| compound | symmetry | system | functional | remark | result |
|---|---|---|---|---|---|
| α-Al2O3 | R-3c | substitutional Si impurity at the Al site adjacent to a substitutional Si impurity at the Al site, charge +1, spin 1/2, about C1 symmetry, nucleus: O with 1 Si at 1.73 Å and 3 Al at 1.89 to 2.10 Å, 1.73 Å from the atom with the most spin | PBEsol on HSE06 geometries | this charge is never the stable one; the sign means little, as η is near 1 | ¹⁷O quadrupole coupling constant 2.78 MHz |
| monoclinic HfO2 | P21/c | In on Hf's site next to Nb on Hf's site, charge +1, spin 1/2, about C1 symmetry, nucleus: O with 2 Hf at 2.14 to 2.23 Å and 1 In at 2.21 Å, with the most spin | r²SCAN on HSE06 geometries | - | ¹⁷O quadrupole coupling constant -11.6 MHz; Voronoi atomic spin population ρ 0.709 electrons |